Calculated properties

Compound  Symmetry  Theory  Remark  ρλ along the a axis at constant λ [×10⁻¹⁶ Ω m²]  ρ₀λ product along b (constant mean free path approximation) [×10⁻¹⁶ Ω m²]  (ρ₀λ)_c, constant mean free path [×10⁻¹⁶ Ω m²]  Orientation-averaged ρ₀λ figure of merit in the constant-mean-free-path approximation [×10⁻¹⁶ Ω m²]
InPd2  Pnma  RPBE  not checked against measurements  24.7  11.8  10.6  13.7
AlLuSi  Cmcm  r²SCAN  not checked against measurements  12.5  30.3  20.5  18.6
LiRh3  Imm2  RPBE  not checked against measurements  4.86  9.90  7.18  6.73
GaPtSc  Pnma  r2SCAN+SOC  not checked against measurements  10.0  14.6  27.3  14.7
CoSi2Y  Cmcm  LAK  not checked against measurements  11.2  34.3  8.69  12.8